DFT results

compound & system & method & remark & result \\
\hline
amorphous InGaZnO$_{4}$ & In atom (bonded to 5 O; 3.58 Å from the defect) at interstitial H (charge +1; as a hydroxyl; nearest metals Ga at 2.4 Å, Ga at 2.7 Å, Zn at 2.7 Å, Ga at 2.8 Å and Ga at 3.2 Å) & r2SCAN & not checked against measurements; a learned potential made the glass; includes a lasting rearrangement of the glass; without the cell's charged background, about 0.2 eV higher per unit of positive charge; with the core hole its sign may differ & initial-state contribution to the In 1s binding energy shift from the average over In atoms in the defect-free film 0.08 eV; initial-state indium 1s core-electron binding energy minus that of the same atom without the defect -0.17 eV \\
an isolated pair of neutral Mg and Mo atoms & lowest electronic state found, classical scattering by the repulsive part of the potential, by centre-of-mass energy & scalar-relativistic MP2 & not checked against measurements; less sure, as one determinant describes the pair poorly & elastic momentum-transfer cross section Q$_{m}$ at 100 eV 3.68 Å²; elastic momentum-transfer cross section Q$_{m}$ at 300 eV 2.08 Å²; elastic momentum-transfer cross section Q$_{m}$ at 1000 eV 1.00 Å²; elastic momentum-transfer cross section Q$_{m}$ at 3000 eV 0.474 Å² \\
(101) face of alpha-cristobalite SiO$_{2}$ carrying 4.9 hydroxyls per square nanometre as single silanols & Mo atom (in C5MoO5; bonded to 5 C, and to O of the surface) of the adsorbed product of the step Mo(CO)6 → Mo(CO)5* + CO, coverage 0.61 per nm² & PBEsol ΔSCF on r2SCAN+rVV10 geometries & not checked against measurements; the product may have lower forms; less sure for a transition metal in a compound & core-level Mo 3d5/2 binding-energy shift (relative to Mo bonded to 6 C in gaseous hexacarbonylmolybdenum) -1.00 eV \\
clean (-111)-oriented monoclinic HfO$_{2}$ surface & surface O atom (bonded to 2 Hf, and to Si of the adsorbate; 0.1 Å above the adsorbate-free surface's top heavy atom) beside reacted SiH2(NHtBu)2 (split into C4H12NSi (on Hf and O) and C4H10N (on Hf)), coverage 0.76 per nm² & HSE06 ΔSCF on r2SCAN+rVV10 geometries & its lab check passed, but had no case like this; other products may be lower & O 1s core-electron binding energy (CEBE) from the adsorbate-free substrate's vacuum level on a scale anchored to one measured line 536.60 eV; ΔBE(O 1s) vs. the substrate peak 1.12 eV \\